Sc₅RhAg₄ [P4/mmm]; TM; density of states within about 0.2 eV of the Fermi energy 0.830 states/eV per atom
Pt3Fe3Cu2 [Cmmm]; PBEsol (remark: without LO-TO splitting); top zone-centre optical mode 248 cm⁻¹